Calculations on Si9C8As in Cm (middle pair) with vdW-DF-cx (remark: doubtful: it includes the strain energy of another functional's geometry) yield an E_int of the pair (< 0 for attraction) of -1.042 eV. With SCAN, we obtain for GeSn3PO7 in Pmm2 (far pair) (remark: doubtful: it includes the strain energy of another functional's geometry) an E_int of the pair (< 0 for attraction) of 0.565 eV. Calculations on monoclinic Zn9Hg9P2S16 in Cm, No. 8 (far pair) with r²SCAN+SOC (remark: doubtful: it includes the strain energy of another functional's geometry) yield an E_int of the pair (< 0 for attraction) of 0.090 eV. With r2SCAN, we obtain for triclinic Sr6Si4Sb7Se in P-1, No. 2 (middle pair) an E_int of the pair (< 0 for attraction) of -0.001 eV. Calculations on trigonal Al9AuPd5 in P31m, No. 157 (far pair) with MS2 (remark: doubtful: it includes the strain energy of another functional's geometry) yield an E_int of the pair (< 0 for attraction) of 0.064 eV. With PET-MAD-S 1.6 (machine-learned potential), we obtain for Na4Cu2Ti2S7Cl in Pmm2 (middle pair) (remark: doubtful: the cells may differ in a second way, such as a distortion that only some of them made, so their differences needn't come from the stated change) an E_int of the pair (< 0 for attraction) of 0.152 eV. Calculations on MgCdZn4O5Cl in P1 (far pair) with PET-MAD-S 1.6 (machine-learned potential) yield an E_int of the pair (< 0 for attraction) of 0.713 eV. With PBE, we obtain for monoclinic Sb2Se25 in C2, No. 5 (middle pair) (remark: doubtful: it includes the strain energy of another functional's geometry) an E_int of the pair (< 0 for attraction) of -0.108 eV.